Calculated properties

a free-standing (0001) film of 7 cation layers cut from wurtzite (P63mc) GaN, 2×2 cell, with 3 × (OH⁻ added on the positive face and H⁺ added on the negative face), doped with 1 In for Ga per 35 Å² cell, dopants in the outermost cation layer at the polarization's positive face / one-shot HSE06 on r²SCAN+rVV10 orbitals and geometries (remark: the same calculation in r2SCAN+rVV10 missed its lab check) / segregation energy from the film's middle (negative if favorable) -1.329 eV per In
beta-gallium oxide, Li(Ga)-Si(Ga) complex, defect charge -1, Ga sites with CN = 4 (host Ga–O 1.84–1.87 Å) and CN = 6 (host Ga–O 1.94–2.07 Å) / r2SCAN meta-GGA (remark: such values missed their lab check) / initial-state O 1s binding-energy shift from the perfect crystal (one atom 3.1 Å from the defect's centre) -1.40 eV / initial-state O 1s binding-energy shift from the perfect crystal (one atom 3.3 Å from the defect's centre) -1.12 eV / initial-state O 1s binding-energy shift from the perfect crystal (one atom 3.7 Å from the defect's centre) -1.18 eV
low-cristobalite SiO2(101) carrying 4.9 single (Q³) SiOH groups per 100 Å², reaction OH* + EtOH → OEt* + H2O (surface group's replacement), in-plane supercell area of 1.63 nm² / HSE06-D3(BJ)//r²SCAN+rVV10 with a ωB97M-V cluster correction (remark: not checked against measurements) / activation barrier (from the adsorbed state) 1.52 eV / transition-state energy (relative to the separated reactants) 0.68 eV / reverse barrier (from the adsorbed products) 1.50 eV
NO(a) → N(a) + O(a) dissociation step on the Al-terminated NiAl(100) facet / r²SCAN+rVV10//rev-vdW-DF2 (remark: not checked against measurements) / reaction energy (each species adsorbed separately) -2.88 eV